Calculated properties

compound, case, method, remark, "forward-switching intrinsic Ec, from the steepest gradient of the energy–polarization path [MV/cm]", "intrinsic coercive field from the maximum slope of the switching path, backward [MV/cm]"
"ZrO₂:Ba (Pca2₁, 3.12% cation-site substitution, 1.56% of O sites vacant for charge balance)", "(111) film at +2% biaxial strain, one quasi-random Zr31BaO63 cell, uniform polarization reversal with the polar and spacer layers swapping roles", DFT (PBEsol), the same calculation in r2SCAN+rVV10 missed its lab check; real films switch at far lower fields, 6.4, 6.7
"HfO₂:Fe (Pca2₁, 6.25% cation-site substitution, 1.56% of O sites vacant for charge balance)", "stress-free, one quasi-random Hf30Fe2O63 cell, uniform polarization reversal with the polar and spacer layers swapping roles", r2SCAN meta-GGA, the same calculation in r2SCAN+rVV10 missed its lab check; another path to the same state is lower; real films switch at far lower fields, 18.5, 13.1
polar orthorhombic (Pca21) Hf0.5Zr0.5O2 with Al on 12.5% of the cation sites and Nb on 12.5% of the cation sites, "stress-free, one quasi-random Hf12Zr12Al4Nb4O64 cell, uniform polarization reversal with the polar and spacer layers swapping roles", r2SCAN meta-GGA, the same calculation in r2SCAN+rVV10 missed its lab check; real films switch at far lower fields, 8.1, 5.2
polar orthorhombic (Pca21) Hf0.5Zr0.5O2 with Ga on 6.25% of the cation sites and compensating vacancies on 1.56% of the O sites, "(111) film at -1% biaxial strain, one quasi-random Hf15Zr15Ga2O63 cell, uniform polarization reversal with oxygen crossing the cation planes, through Pbcm", DFT (PBEsol), the same calculation in r2SCAN+rVV10 missed its lab check; real films switch at far lower fields, 16.1, 14.7
wurtzite AlN co-doped with B (8.33% of cation sites) and Lu (8.33% of cation sites), "stress-free, one quasi-random Al40B4Lu4N48 cell, uniform polarization reversal through the layered hexagonal structure", r2SCAN+rVV10, this method missed its lab check; real films switch at far lower fields, 29.4, 31.7
polar orthorhombic (Pca21) Hf0.5Zr0.5O2 with Mn on 6.25% of the cation sites and compensating vacancies on 3.12% of the O sites, "stress-free, one quasi-random Hf15Zr15Mn2O62 cell, uniform polarization reversal with the polar and spacer layers swapping roles", DFT (PBEsol), the same calculation in r2SCAN+rVV10 missed its lab check; real films switch at far lower fields, 10.2, 6.0
wurtzite Al₀.₇₅Sc₀.₂₅N with substitutional Mg (4.17% of cations) and substitutional O (4.17% of anions), "stress-free, one quasi-random Al34Sc12Mg2N46O2 cell, uniform polarization reversal through the layered hexagonal structure", DFT-LDA, the same calculation in r2SCAN+rVV10 missed its lab check; real films switch at far lower fields, 12.1, 11.7
"ZrO₂:Ba (Pca2₁, 3.12% cation-site substitution, 1.56% of O sites vacant for charge balance)", "stress-free, one quasi-random Zr31BaO63 cell, uniform polarization reversal with oxygen crossing the cation planes, through Pbcm", DFT-LDA, the same calculation in r2SCAN+rVV10 missed its lab check; real films switch at far lower fields, 15.0, 15.0
"HfO₂:Sr (Pca2₁, 3.12% cation-site substitution, 1.56% of O sites vacant for charge balance)", "(111) film at -1% biaxial strain, one quasi-random Hf31SrO63 cell, uniform polarization reversal with the polar and spacer layers swapping roles", r2SCAN meta-GGA, the same calculation in r2SCAN+rVV10 missed its lab check; real films switch at far lower fields, 14.2, 12.2
"polar orthorhombic (Pca21) Hf0.5Zr0.5O2 with La on 12.5% of the cation sites, Ti on 6.25% of the cation sites and compensating vacancies on 3.12% of the O sites", "stress-free, one quasi-random Hf13Zr13La4Ti2O62 cell, uniform polarization reversal with the polar and spacer layers swapping roles", r2SCAN+rVV10, this method missed its lab check; includes an atom's hop to another site; real films switch at far lower fields, 11.0, 3.0
"La-doped polar orthorhombic (Pca2_1) ZrO₂ with La on 6.25% of cation sites, compensating vacancies on 1.56% and uncompensated vacancies on 1.56% of the O sites", "stress-free, one quasi-random Zr30La2O62 cell, uniform polarization reversal with the polar and spacer layers swapping roles", r2SCAN+rVV10, this method missed its lab check; real films switch at far lower fields, 7.9, 3.4
polar orthorhombic (Pca21) ZrO₂, "(111) film at -1% biaxial strain, uniform polarization reversal with the polar and spacer layers swapping roles", DFT (PBEsol), the same calculation in r2SCAN+rVV10 missed its lab check; real films switch at far lower fields, 10.6, 10.6